Computed values

At the r2SCAN meta-GGA level, a two-dimensional (2D) nanosheet of MnCa2I6 shows an electron affinity (EA) of 3.4 eV.

According to r²SCAN+D3(BJ), a two-dimensional (2D) nanosheet of ZrHfSe3Te (C2/m, No. 12) (1 ML) has an electron affinity (EA) of 5.1 eV.

At the DFT (PBEsol) level, a neutral Ti vacancy (site 3 of 3) in W3Ti5Si8 (Pmm2) (32-atom cell, from the pure elements) shows a defect formation enthalpy ΔHf of 2.8 eV.

According to DFT (PBEsol), a Te-on-Cl substitution (TeCl) (site 2 of 2) in ZrCs2I3Cl3 (Fmm2, No. 42) (8.33% Te doping) (remark: doubtful) has a calculated maximum gap around the Fermi energy of 1.063 eV.